Calculated properties

Formula & Symmetry & System & Theory & Remark & Result \\
\hline
dissociation step *SiH2CH3 → *CH3 + *SiH2 on the (110) facet of W & - & - & harmonic transition-state theory on rev-vdW-DF2 & this method missed its lab check on barriers & log10 of the forward rate constant in s⁻¹ (200 °C) 1.7; log10 of the forward rate constant in s⁻¹ (300 °C) 3.6; log10 of the forward rate constant in s⁻¹ (400 °C) 5.0; log10 of the backward rate constant in s⁻¹ (300 °C, per site at unit coverages) 3.0 \\
Ru(EtCp)(dmpd) adsorbed on Ru(10-15) & - & dmpd: 2,4-dimethylpentadienyl & RPBE//rev-vdW-DF2 & the same calculation in rev-vdW-DF2 missed its lab check & adsorption energy (negative if bound) -1.54 eV; formation energy (against Ru(s), CH4(g) and H2(g)) 14.60 eV \\
[Co(H2O)6]^2+ + C2H3N <=> [Co(C2H3N)(H2O)5]^2+ + H2O (aqueous) & - & ligand, in any protonation state: acetonitrile & ωB97M-V/SMD//B3LYP-D4 with 12 explicit outer waters & this method missed its lab check; the method's mean absolute error on like measurements is 1.8 log units & log10 of the binding constant at 25 °C 1.0; standard Gibbs energy of reaction at 25 °C -5.4 kJ/mol \\
amorphous InGaO_x (In/Ga = 1/2) & - & O atom (bonded to 2 In and 2 Ga; to 2 In and 1 Ga without the defect; 2.93 Å from the defect) at an O vacancy holding one H (charge -1; as H on metal; the missing O was bonded to 2 In and 2 Ga; nearest metals Ga at 1.9 Å, Ga at 2.4 Å, In at 2.5 Å, In at 2.6 Å and In at 2.7 Å) & HSE06 on r2SCAN geometries & such values missed their lab check; a learned potential made the glass; metals trap two of the electrons, and in HSE06 such forms are almost never as stable as charge +1 & quadrupole coupling C_Q of ¹⁷O 3.29 MHz \\
substitutional fluorine impurity (F_O) in an amorphous oxide of Ga and Zn in the atomic ratio 2:1 & - & at an O site originally bonded to Ga at 1.85 Å, Ga at 2.03 Å, Zn at 2.12 Å, Zn at 2.15 Å & DFT (r2SCAN) & a learned potential made the glass; not checked against measurements; one site in one model; includes a lasting rearrangement of the glass & transition level below conduction band (+1/-1) -0.75 eV \\
TiF3 & Pm-3m & - & RPBE//rev-vdW-DF2 & open d shells are described poorly without a U; only collinear orders in a small cell were searched & net magnetic moment per formula unit 1 μB; largest atomic moment 0.92 μB \\
N2H4/NiSi(010), clean surface, Pnma setting (b shortest) & - & coverage 0.89 per nm², intact & RPBE & not checked against measurements; the thin slab distorts; the surface is metastable, as it has a lower form; at best metastable, as a reacted form is lower in r2SCAN+rVV10 & adsorption energy (negative if bound) -0.84 eV \\
fluorine adatom on the bare monoclinic WO3 (001) facet & - & coverage 0.92 per nm² & r2SCAN+rVV10 & not checked against measurements; a self-trapped state could be lower; the gap nearly closes, so it's sensitive to the cell and method & adsorption energy (negative if bound) -1.69 eV; adsorption energy (against half a free F2 molecule) -0.83 eV \\
BuSH adsorbed on α-quartz SiO2(0001) with 9.7 geminal silanols per nm² & - & coverage 0.70 per nm², intact & r2SCAN+rVV10 & - & net Bader charge on the adsorbate 0.07 e; vacuum level shift on adsorption -0.22 eV \\
AlOF (amorphous) & - & reaction Al(acac)* + 2 F* → Al vacancy + AlF2(acac)(g) at a top Al atom (originally bonded to 4 F and 2 O), in a rebuilt form of the surface, 1.39 nm² cell & rev-vdW-DF2//r2SCAN+rVV10 & not checked against measurements; one site of one small amorphous model & desorption energy of the etch product 4.50 eV \\
interstitial Ga atom in amorphous SiOC with 9% C and no H & - & charge +1, mean over cells & DFT (r2SCAN) & the glass is a bond-switching model & Bader charge of Ga (at the start of migration) 0.88 e; net spin moment (at the start of migration) 0 μB; distance from Ga to its nearest atom (at the start of migration) 2.46 Å; strain energy of the glass (at the start of migration) 0.29 eV \\
hydroxylated (-111) surface of monoclinic HfO2 with 2.3 terminal and 2.3 bridging OH groups per nm² & - & C atom (in C12H30HfN3; bonded to 2 H, N, C and Hf) of the adsorbed product of the step O-H* + Hf(NEt2)4 → O-Hf(NEt2)3* + HNEt2, coverage 0.76 per nm² & r2SCAN+rVV10 & the product may have lower forms & shortest bond length C-H 1.10 Å; longest bond length C-H 1.11 Å; bond length C-N 1.48 Å; bond length C-C 1.52 Å; bond length C-Hf 2.50 Å; height above the adsorbate-free surface's top heavy atom 1.3 Å \\
non-crystalline Si3N4 with 4.3 surface NH2 and 4.3 surface NH per square nanometer & - & reaction [C4H7O2]* + MoO2Cl2 → Cl* + [C4H7O2]MoO2Cl at a full inhibitor layer of butanoic acid (bound by nPrCOOH + NH2* → C4H7O2* + NH3; 4.3 per nm²), 1.16 nm² cell & r2SCAN+rVV10 & not checked against measurements; its edge-sharing tetrahedra may be unusually reactive; one patch of a glass that a learned potential made; other bonds change too; the slab has a lower form & reaction energy (from the separated reactants to the separated products) 0.74 eV \\
SiMe3Cl adsorbed on fluorinated β-Ga2O3(010), with 2.9 terminal F and 8.7 bridging F per nm² & - & coverage 0.73 per nm², intact & RPBE-D3//r2SCAN+rVV10 & not checked against measurements; the surface is metastable, as it has a lower form; at best metastable, as a reacted form is lower in r2SCAN+rVV10 & adsorption energy (negative if bound) -0.68 eV \\
a-InGaZnO4 model prepared by cooling at 3 K/ps & - & Ga atom (bonded to 4 O at 1.81 to 1.89 Å), defect-free, quenched sample 2 & LAK on r2SCAN geometries & such values missed their lab check; a learned potential made the glass & quadrupole coupling C_Q of ⁷¹Ga 8.8 MHz \\
OH on the (101) face of fluorinated anatase TiO2 with 5.2 terminal F and 5.2 bridging F per nm² & - & coverage 0.86 per nm², intact & ωB97M-V//r2SCAN+rVV10 & not checked against measurements & adsorption energy (negative if bound) -0.04 eV \\
clean (111) surface of iridium & - & O atom (bonded to H and C) of intact adsorbed EtCOOH, coverage 0.98 per nm² & RPBE ΔSCF on r2SCAN+rVV10 geometries & not checked against measurements & core-level O 1s binding-energy shift (relative to O bonded to H and C in gaseous EtCOOH, after adding the adsorbate-free surface's work function) -1.49 eV \\
Br + Pt system (two neutral atoms in free space) & - & lowest electronic state found, head-on collision, by centre-of-mass energy & scalar-relativistic Hartree-Fock & not checked against measurements; lacks spin-orbit coupling, which matters here & distance of closest approach (at 1 eV) 1.923 Å; distance of closest approach (at 3 eV) 1.825 Å; distance of closest approach (at 10 eV) 1.644 Å; distance of closest approach (at 30 eV) 1.430 Å; distance of closest approach (at 100 eV) 1.172 Å \\
amorphous In-Ga-Zn-O (In:Ga:Zn = 3:1:2) & - & In atom (bonded to 5 O at 2.02 to 2.30 Å), defect-free, quenched sample 1 & DFT (r2SCAN) & such values missed their lab check, which had only other elements; a learned potential made the glass & quadrupole coupling C_Q of ¹¹⁵In -252 MHz; field-gradient asymmetry η 0.61 \\
Ti(O)H⁺ formation from gas-phase Ti(O)H2 (e⁻ + Ti(O)H2 → Ti(O)H⁺ + H + 2e⁻) & - & - & ωB97M-V//ωB97X-D3(BJ) & not checked against measurements & thermochemical threshold energy at 0 K 10.32 eV \\
splitting of chemisorbed CH3CHCH into adsorbed CH2CHCH and a hydrogen adatom on Si-terminated MoSi2(112) with the tetragonal structure & - & - & harmonic transition-state theory on RPBE//rev-vdW-DF2 & - & log10 of the forward rate constant in s⁻¹ (200 °C) 2.3; log10 of the forward rate constant in s⁻¹ (300 °C) 3.9; log10 of the forward rate constant in s⁻¹ (400 °C) 5.1; log10 of the backward rate constant in s⁻¹ (300 °C, per site at unit coverages) 5.7 \\
4H-silicon carbide & - & manganese atom occupying a silicon lattice site (Mn_Si), 4H polytype, charge 0, spin 3/2, on the hexagonal site of Si, about C3v symmetry, nucleus: Si with 4 C at 1.85 to 1.89 Å, 3.09 Å from the atom with the most spin, mean of 3 alike & DD-PBE0 on HSE06 geometries & may be spin-contaminated & net spin on the atom (in its Voronoi cell) 0.014 electrons \\
gas-phase ligand exchange Ru(EtCp)2 + AlH3 → RuH(EtCp) + AlH2(EtCp) & - & - & ωB97X-D3(BJ) & - & reaction entropy at 298 K and 1 bar 71.8 J/(mol K); zero-point contribution to the reaction enthalpy -0.5 kJ/mol \\
the gas-phase dissociative ionization e⁻ + AcOH → HOCO + CH3⁺ + 2 e⁻ & - & parent molecule: acetic acid & r2SCAN-D4//ωB97X-D3(BJ) & - & thermochemical threshold energy at 0 K 13.92 eV \\
In2O3 (Ia-3) with Y on 6.25% of the In sites (1.9×10²¹ cm⁻³) & - & periodic array of neutral dopants, site beside 6 O, at the undoped r2SCAN lattice, a competing form, moved to the site beside 6 O, site symmetry -3 & DFT (r2SCAN) & not checked against measurements & energy relative to the preferred form with site symmetry 2 0.08 eV; mean nearest-neighbor distance of Y 2.254 Å; displacement of Y from the lattice site 0.00 Å \\
short-circuited W(110)/Hf0.5Zr0.5O2(001)/W(110) capacitor with a polar Pca2_1 film & - & 8 cation planes thick, ordered alloy, bcc W strained to fit the film, abrupt single-domain model, polarization counted from cubic fluorite, with 1/2 N added for each outermost cation at its top interface, polarized toward the top interface & r2SCAN+rVV10 & not checked against measurements & out-of-plane polarization in the film's middle as a share of the bulk's 106 % \\
Rh3Si2Y & Imma & r2SCAN structure, axes c < a < b & hybrid DFT (HSE06) & - & mean Fermi velocity 6.51 ×10⁵ m/s \\
amorphous In-Ga-Zn oxide (In:Ga:Zn = 1:1:4) & - & O atom (bonded to 1 Ga and 3 Zn; 3.02 Å from the defect) at an O vacancy (charge +2; the missing O was bonded to 1 In, 1 Ga and 1 Zn; nearest metals Ga at 1.9 Å, In at 2.1 Å, Zn at 2.3 Å, Zn at 3.2 Å and Zn at 3.3 Å) & HSE06 on r2SCAN geometries & such values missed their lab check; a learned potential made the glass; includes a lasting rearrangement of the glass & quadrupole coupling C_Q of ¹⁷O 2.18 MHz \\
second TS of hydrolytic Ga–P bond scission by H2O in aqueous Ga(OH)2(H2O)-PH2 (a molecular model of GaP) & - & 3 further explicit waters, in pure water, hydrolysis; at this point: Ga-P breaks & B3LYP-D4/C-PCM & - & Ga-P distance (bond to the leaving group) 2.914 Å; magnitude of the imaginary frequency 82 cm-1 \\
second transition state in the aqueous oxidation of the Si-Ge bond of Si(GeH3)(OH)2-GeH3 (a cluster model of SiGe) by H2O2 with H3O⁺ & - & 3 further explicit waters, etchant at 1 mol/L, its parts already together, multistep oxidation; at this point: Ge-O forms, Si-Ge breaks, O-O breaks and H transfer & B3LYP-D4/C-PCM & - & Si-Ge distance (bond to the leaving group) 2.511 Å; magnitude of the imaginary frequency 390 cm-1 \\
transition state of the gas-phase ligand exchange Ru(CH3)Cp(CO)2 + Si2H6 → RuHCp(CO)2 + CH3SiH2SiH3 & - & singlet path & ωB97X-D3(BJ) & - & Si-C distance (forming bond) 2.17 Å; Si-C Mayer bond order (forming bond) 0.57 \\
gas-phase abstraction WH2Cp2 + OH → WHCp2 + H2O & - & - & ωB97X-D3(BJ) & - & W-H distance (reacting bond in the first reactant) 1.70 Å; W-H Mayer bond order (reacting bond in the first reactant) 0.90; Hirshfeld charge on the W in the first reactant 0.17 e \\